First-principles data

Mg2SeTe (I-42d), -1.2% biaxial strain in the (001) plane / vdW-DF-cx / mean atomic volume 30.1 Å^3/atom
barium aluminum gallium telluride BaAlGaTe4 (P-42m) / DFT (PBEsol) / mean atomic volume 33.8 Å^3/atom
ordered CsK0.5Rb0.5Se0.5S0.5 (I212121) / HISS / mean atomic volume 43.1 Å^3/atom
cubic double perovskite Ba2LuBiO6 / r²SCAN+D3(BJ) / mean atomic volume 15.4 Å^3/atom
CdZn4Se4Te (R3m), -1.6% biaxial strain in the (11-20) plane / DFT (PBEsol) / mean atomic volume 24.0 Å^3/atom
intermetallic Zr4AgGa (I422), under uniaxial strain of -2.4% in the [100] direction / MACE-MPA-0 (machine-learned potential) / mean atomic volume 21.2 Å^3/atom
intermetallic SrCaPt3Zn (R3m), P = 15 GPa / revTPSS / mean atomic volume 17.0 Å^3/atom
ordered K2NaP0.5As0.5 (P-6m2) / HSE06 hybrid DFT / mean atomic volume 31.6 Å^3/atom